Formula	Space group	Case	Theory	Remark	Surface energy σ [J m⁻²]
NiCuAl4	P-3m1	(10-10) surface, 7.3 Å film	EAM (force field)	-	1.23
CuZrF6	C2/m	(001) surface, 4.1 Å film	HSE06	doubtful	0.21
rhombohedral Ag$_2$Co$_3$Cu$_2$	R3m	(11$\bar{2}$0) surface plane, 3.9-Å-thick slab	r2SCAN	-	1.56
LaIrSn3	I4mm	(100) surface, 11.9 Å film	rVV10	doubtful: it includes the strain energy of another functional's geometry	0.79